Compound & Symmetry & System & Theory & Result \\
\hline
Ni3PdGa8 & Pm-3m & - & PBEsol+DMFT & largest long-lived d-shell local moment in the paramagnetic state 0.041 μ_B; max. instantaneous d moment 0.971 μ_B; quasi-particle mass in units of the bare band mass 1.080 \\
orthorhombic KAlSeTe & I2$_{1}$2$_{1}$2$_{1}$, No. 24 & +3.6% uniaxial strain along [010], other dimensions held & DFT-PBEsol & static dielectric constant ε$_{0}$ 11.0 \\